Computed values

crystal & space group & functional & bulk modulus [GPa] \\
\hline
LiBi$_{4}$Nb$_{3}$O$_{14}$ & C2/c & r²SCAN+rVV10 & 115 \\
BaSr$_{4}$O$_{5}$ & R$\bar{3}$m & r²SCAN+rVV10 & 92 \\